- CaRhHgH (P-6m2): DFT-r2SCAN atomic volume 17.0 Å³ per atom